{"compound": "SiO2 on (001) germanium", "system": "model's 2 Ge atoms bonded to three Ge and one O in the Ge in a stack", "method": "PBEsol on HSE06 geometries", "remark": "atoms' shifts narrowly missed their lab check; one small model of the interface", "mean initial-state ΔBE(Ge 2p) relative to the Ge interior average [eV]": 0.02, "min. initial-state Ge 2p CLS (vs. Ge interior average) [eV]": 0.02, "upper end of the range of initial-state Ge 2p BE shifts from the mean line inside the Ge [eV]": 0.03}
{"compound": "Al2O3 on (001) germanium", "system": "model's 10 Ge atoms bonded to two Ge and two O in the Ge in a stack", "method": "PBEsol on HSE06 geometries", "remark": "atoms' shifts narrowly missed their lab check; one small model of the interface", "mean initial-state ΔBE(Ge 2p) relative to the Ge interior average [eV]": 0.25, "min. initial-state Ge 2p CLS (vs. Ge interior average) [eV]": -0.28, "upper end of the range of initial-state Ge 2p BE shifts from the mean line inside the Ge [eV]": 0.44}